Calculated properties

r2SCAN ΔSCF on r2SCAN+rVV10 geometries predicts that a surface O atom (bonded to Si, and to Ge of the adsorbate; 0.4 Å below the adsorbate-free surface's top heavy atom) beside the adsorbed product of the step Ge-O-H* + HfCl4 → Ge-O-HfCl3* + HCl (earlier: GeCl4 binds at O-H and loses Cl as HCl, then H2O replaces the grafted group's Cl with OH, releasing HCl (three times)) on (101) surface of α-cristobalite SiO2 with a single-silanol density of 4.9 nm⁻² (adsorbed at a surface density of 0.61 × 10¹⁴ per cm²) (remark: its lab check passed, but had no case like this; the product may have lower forms) has an E_B(O 1s) (adsorbate-free surface E_vac = 0, calibrated to one experimental line) of 537.61 eV, an O 1s binding energy shift relative to the substrate peak of -0.36 eV, an O 1s initial-state shift vs. the substrate line of 0.15 eV and a final-state component of the O 1s CLS (referenced to the substrate line) of -0.51 eV. HSE06 ΔSCF on r2SCAN+rVV10 geometries gives a surface O atom (bonded to 4 Hf; 2.5 Å below the surface's top heavy atom; one of 8 alike) of F-terminated monoclinic HfO2(001) (7.6 bridging F/nm²) (remark: its lab check passed, but had no case like this; one of several forms of this termination; the surface is metastable, as it has a lower form) an O 1s binding energy (referenced to the vacuum level, calibrated to one measured line) of 536.91 eV and an O 1s binding energy shift relative to the substrate peak of 0.43 eV. HSE06 ΔSCF on r2SCAN+rVV10 geometries predicts that an O atom (bonded to H and C; accepting an H bond from O, donating an H bond to O) of intact adsorbed acetylacetone (enol) on a-Al2O3 with OH coverage of 7.2 nm⁻² (adsorbed at a surface density of 0.90 × 10¹⁴ per cm²) (remark: one small patch, and a learned potential made the glass; the surface is metastable, as it has a lower form) has an E_B(O 1s) (adsorbate-free surface E_vac = 0, calibrated to one experimental line) of 539.32 eV and an O 1s binding energy shift relative to the substrate peak of 3.33 eV.